WZr2Mo2C5 in R3m, on the lattice of WTi2Mo2C5; vdW-DF-cx; density of states within about 0.2 eV of the Fermi level 0.490 states/eV per atom
V₈Ga₄BC₃ in R3m, +0.8% isotropic strain within the (0001) plane; DFT-r2SCAN; lattice constant a 5.869 Å; lattice constant c 19.36 Å; density 6.327 g/cm³; mean distance to the nearest neighbour 2.191 Å; shortest distance from Ga to its first shell of neighbours 2.687 Å; longest distance from Ga to its first shell of neighbours 3.210 Å
Hg2SiTe4 in I-42m; AM05; bulk modulus 26 GPa
V₃Nb₂Al in P4/mmm; DFT-r2SCAN; density 6.628 g/cm³; mean distance to the nearest neighbour 2.697 Å; lattice constant a 3.205 Å; lattice constant c 8.915 Å; mean distance from the Nb site to its 14 nearest neighbours 2.900 Å
Zn3STe2 in P3m1, +0.5% uniaxial strain along [1-100]; DFT-PBEsol; volume 25.0 Å³/atom
Cu₂GeSSe₂ in Cmc2₁; DFT-PBEsol; onset of strong absorption (10 per μm) 0.916 eV; reflectance at 589 nm 35.63 %; refractive index at 589 nm 3.218; extinction coefficient at 589 nm 1.485; refractive index at 193 nm 2.209; extinction coefficient at 193 nm 1.796
VGe2 in Fddd; DFT-PBEsol; elastic Debye temperature 461.7 K
SrCaFeGeO6 in I-4m2; WC; density of states within about 0.4 eV of the Fermi level 0.314 states/eV per atom; spin polarisation near the Fermi level -23.04 %; largest spin moment on one atom 2.878 μB
full-Heusler ZrRu₂Sn; DFT-r2SCAN; energy of formation -0.66 eV/atom
Ta₂CSeTe in P3m1; BEEF-vdW; volume 19.1 Å³/atom
Mg₂Cd₃S₂Te₃ in R3m, in the unit cell of Mg₂Zn₃S₂Te₃; DFT-r2SCAN; hole mass (harmonic mean over directions) 0.357 m_e
AuAgPdSn in Ama2; TM; density of states within about 0.2 eV of the Fermi level 0.388 states/eV per atom
TiPtNi₂Si₄ in Pm; LAK; density of states within about 0.2 eV of the Fermi level 0.495 states/eV per atom
WCu7 in Fm-3m, on the lattice of WRh7; mBEEF (remark: doubtful); net moment 0.34 μB/atom
L12-ordered AgCu₃; EAM (force field); bulk modulus 107 GPa
Ba₂SrBr₆ in P6̄2m; DFT-PBEsol; energy of formation -2.37 eV/atom